NbNO(100) surface (I4₁md), slab thickness = 7.8 Å; SCAN; ionization energy: 6.6 eV
Nb2Cr2CN (P4mm), (110) surface, 8.6 Å film; GGA-PBE (remark: doubtful); density of states within about 0.2 eV of the Fermi level: 0.615 states/eV per atom
delafossite PtCoO₂(112̄0) surface, slab thickness = 5.6 Å; PW91; work function: 4.8 eV
SrGaGe (P6̄m2); SevenNet-l3i5 (machine-learned potential); volume: 26 Å³ per atom